Simulation summary

With r2SCAN, we obtain for the (100) face of indium aluminum nitride (In2AlN3) (space group Cmc2_1) a surface energy per unit area of 1.70 J/m2. With r2SCAN (on a learned potential's structures, which DFT didn't relax again where its forces were small, with any size correction from that potential's own relaxations), we obtain for perovskite bismuth indate (space group Pna2_1) an O vacancy migration barrier along the lowest-energy path of 0.52 eV. Calculations on the (11-20) face of La3Te2S (space group P-3m1) with r2SCAN (remark: on (11−20), next to La) yield a r2SCAN H2* dissociation barrier of 0.02 eV, a H2 dissociation TS energy (r2SCAN) of -0.23 eV and a r2SCAN energy of H2 fragments coadsorbed on neighboring sites of -2.05 eV. Calculations on interstitial gallium (Ga_i) in magnesium cadmium selenide (Mg2CdSe3) (space group Cc) with the study of a defect (r2SCAN+rVV10, against HSE06's band edges) yield a ΔE_f of the defect at midgap under optimal growth conditions for its formation of 1.54 eV and an energy to form the interstitial from its elemental reservoir at a mid-gap Fermi level of 1.54 eV.